O1-nickel(IV) oxide (P-3m1, #164), +2.25% shear strain between [11-20] and [1-100] by r²SCAN+D3(BJ) => total energy per atom referenced to zero strain 2.274 meV atom⁻¹, shear component of the stress tensor 3.337 GPa
As3Ga5In3Sb5 (Pmm2, #25), +1.5% biaxial strain in the (100) plane, other dimensions held by r²SCAN => total energy per atom referenced to zero strain 4.905 meV atom⁻¹, mean biaxial stress (tension positive) 1.848 GPa
Mo3S2Se4 (Cm, #8), +0.75% biaxial strain in the (001) plane by rev-vdW-DF2 => total energy per atom referenced to zero strain 0.671 meV atom⁻¹, mean biaxial stress (tension positive) 0.892 GPa
SeSr4Te3 (Cmmm, #65), -1.2% uniaxial strain along [100] by PET-MAD-S 1.6 (machine-learned potential) => total energy per atom referenced to zero strain 0.835 meV atom⁻¹, σ_uniaxial (tensile > 0) -0.625 GPa
Pb2Si13Sn (P-42m, #111), +2.4% biaxial strain in the (001) plane, other dimensions held by GGA-PBEsol => total energy per atom referenced to zero strain 13.56 meV atom⁻¹, mean biaxial stress (tension positive) 3.786 GPa
InPaRu2 (Fm-3m, #225), +1.6% biaxial strain in the (001) plane by r²SCAN => total energy per atom referenced to zero strain 6.929 meV atom⁻¹, mean biaxial stress (tension positive) 3.879 GPa
CH3N3O2S (P-1, #2), +2% uniaxial strain along [001] by r²SCAN+D3(BJ) => total energy per atom referenced to zero strain 0.032 meV atom⁻¹, σ_uniaxial (tensile > 0) 0.113 GPa
AlGa4InN6 (P3, #143), -0.5% uniaxial strain along [0001] by DFT-LDA => total energy per atom referenced to zero strain 0.301 meV atom⁻¹, σ_uniaxial (tensile > 0) -1.574 GPa
GeS10Sb6 (R-3m, #166), -1.5% biaxial strain in the (0001) plane by rev-vdW-DF2 => total energy per atom referenced to zero strain 3.808 meV atom⁻¹, mean biaxial stress (tension positive) -1.689 GPa
FeMnNbSc (P42/mmc, #131), +1.5% biaxial strain in the (001) plane by PET-OMat-S (machine-learned potential) => total energy per atom referenced to zero strain 5.809 meV atom⁻¹, mean biaxial stress (tension positive) 4.086 GPa
Ag2ClI (P3m1, #156), +0.5% uniaxial strain along [11-20] by DFT-LDA => total energy per atom referenced to zero strain -0.021 meV atom⁻¹, σ_uniaxial (tensile > 0) 0.029 GPa
Cd3MgTe4 (I-42m, #121), -1.5% biaxial strain in the (110) plane by PET-OMat-S (machine-learned potential) => total energy per atom referenced to zero strain 2.778 meV atom⁻¹, mean biaxial stress (tension positive) -0.852 GPa
As4In7PSb2 (R3m, #160), +3% biaxial strain in the (10-10) plane by r²SCAN => total energy per atom referenced to zero strain 15.77 meV atom⁻¹, mean biaxial stress (tension positive) 2.788 GPa
CrMnAs2 (Pmn21), +1% biaxial strain in the (100) plane, other dimensions held by MACE-MPA-0 (machine-learned potential) => total energy per atom referenced to zero strain 1.604 meV atom⁻¹, mean biaxial stress (tension positive) 1.640 GPa
MgHgZn2Te4 (Amm2), +2% biaxial strain in the (010) plane by r²SCAN => total energy per atom referenced to zero strain 6.224 meV atom⁻¹, mean biaxial stress (tension positive) 1.599 GPa
Al2Mo4Nb3 (P-3m1, #164), -4.5% uniaxial strain along [1-100] by HSE => total energy per atom referenced to zero strain 19.41 meV atom⁻¹, σ_uniaxial (tensile > 0) -9.176 GPa